With r²SCAN, we obtain for TaNiAl [Cmcm] (partner: sapphire(0001)) an interfacial work of adhesion to the α-alumina (0001) surface, computed with r2SCAN of 2.46 J/m^2. Calculations on ScNiAl [Cmcm] (partner: sapphire(0001), face: (0 0 1)) with r²SCAN yield an interfacial work of adhesion to the α-alumina (0001) surface, computed with r2SCAN of 2.70 J/m^2. Calculations on Ti3Ta5C4 [R3m] with r²SCAN yield an interfacial work of adhesion to the α-alumina (0001) surface, computed with r2SCAN of 1.09 J/m^2 and a Wad/W_coh on α-Al2O3(0001) (r2SCAN) of 0.25. With r²SCAN, we obtain for TiTa3Fe4Sb4 [P-43m] (partner: sapphire(0001)) an interfacial work of adhesion to the α-alumina (0001) surface, computed with r2SCAN of 2.14 J/m^2 and a Wad/W_coh on α-Al2O3(0001) (r2SCAN) of 0.57. Calculations on ScHfIrZn [F-43m] (partner: sapphire(0001)) with r²SCAN yield an interfacial work of adhesion to the α-alumina (0001) surface, computed with r2SCAN of 3.14 J/m^2. Calculations on Hf2IrZn [Fm-3m] (partner: sapphire(0001)) with r²SCAN yield an interfacial work of adhesion to the α-alumina (0001) surface, computed with r2SCAN of 3.35 J/m^2.